Simulation summary

Si: the Si(001) surface with 1 B, 4 P and 1 H added, structure 0b4e5b by PBEsol => energy relative to the starting structure 0.76 eV